Simulation summary

compound; space group; case; functional; remark; result
In2S2Te; I41md; -; HSE06 hybrid DFT; -; "computed largest spacing between adjacent energy levels near the Fermi level 2.452 eV; computed energy gap between occupied and unoccupied states 2.452 eV"
tetragonal Cd5S4Se; I-4; -; PET-MAD-S 1.6 (machine-learned potential); without LO-TO splitting; top zone-centre optical mode 287 1/cm
Ca5Ir3O12; P-62m; -; DFT (PBEsol); -; incompressibility 133 GPa
monoclinic Hf4NbC2N3; Cm; neutral vacancy on the Hf sublattice (VHf) (site 2 of 4), 30 atoms/cell; DFT (PBEsol); -; density of states within about 0.4 eV of the Fermi energy 0.236 states/eV per atom
Mn4SnO8; C2/m; P substituting for O (site 2 of 3), 1 in 16; r²SCAN+rVV10; not the ground state; "total spin moment ms of the cell 33 μB; maximum local spin moment 4.336 μB"
tetragonal YHf2Rh3; P4/mmm; (101) facet, 9.2 Å thick film; DFT-LDA; doubtful: it includes the strain energy of another functional's geometry; γ_surf 2.16 J/m^2
Zr3TiS8; -; two-dimensional (2D) nanosheet; r2SCAN meta-GGA; -; electron affinity 5.60 eV
Pb3O4; P42/mbc; Cd substituting for Pb (3-fold site), 1 in 12; HSE06 hybrid DFT; -; energy of substitution 0.94 eV
SnSSe; C2/c; -; PET-OMAD-S (machine-learned potential); doubtful: it includes the strain energy of another functional's geometry; heat of formation -0.39 eV/atom
Ni6AuAg3In2; P3m1; neutral Au-on-In antisite (13-fold site), 36-atom cell; HISS; -; density of states within about 0.4 eV of the Fermi energy 0.418 states/eV per atom
Sn2GeS2Se4; -; sheet; HISS; -; electron affinity 5.26 eV
Mn2FeRuNi2Ga2; P-4m2; -; HISS; doubtful; average volume per atom 13.1 Å3/atom
orthorhombic Ca2CdAsSb; Cmc2_1; -; DFT (PBEsol); -; average volume per atom 26.9 Å3/atom
hexagonal Sc3ZnGa3Ge2; P-62m; (10-10) facet, 17.6 Å thick film; r²SCAN+D3(BJ); -; γ_surf 1.30 J/m^2
tetragonal CaNiGe; P4/nmm; (100) facet, 8.3 Å thick film; DFT-LDA; -; density of states within about 0.2 eV of the Fermi energy 0.706 states/eV per atom
tetragonal Ag8Ge; I4/mmm; -; DFT (PBEsol); -; heat of formation 0.03 eV/atom
orthorhombic GaAl4PAs4; Imm2; -; PET-MAD-S 1.6 (machine-learned potential); -; average volume per atom 22.4 Å3/atom
monoclinic Ba2SrCaS4; P2/m; -; HSE06 hybrid DFT; -; hole effective mass (harmonic mean over directions) 0.551 m_e
cubic Pd2AgZn; Fm-3m; substitutional Co impurity at the Pd site (CoPd), 1-in-16 replacement; DFT (PBEsol); doubtful; total spin moment ms of the cell 0.911 μB
monoclinic ScInN2; C2/c; substitutional Ge impurity at the In site (GeIn), 1-in-8 replacement; r²SCAN+D3(BJ); -; "computed largest spacing between adjacent energy levels near the Fermi level 0.968 eV; computed energy gap between occupied and unoccupied states 0.000 eV"
Nb3Ru5Co2Ag2; Pm; neutral Ag-on-Ru antisite (next to 2 Co, 4 Nb and 6 Ru), 24-atom cell; HSE06 hybrid DFT; -; "density of states within about 0.4 eV of the Fermi energy 0.401 states/eV per atom; spin polarization around the Fermi energy -18.69 %; total spin moment ms of the cell 7.597 μB; maximum local spin moment 1.958 μB"
monoclinic Ni2AlP; P2_1/c; (010) facet, 8.2 Å thick film; HISS; -; workfunction 4.81 eV
tetragonal Sc3VRu4; P4/mmm; -; HSE06 hybrid DFT; -; computed band gap Eg 0.00 eV
orthorhombic Hf2TiVO8; Pmmm; -; r²SCAN-L; -; "density of states within about 0.4 eV of the Fermi energy 0.117 states/eV per atom; spin polarization around the Fermi energy 97.96 %; maximum local spin moment 1.004 μB"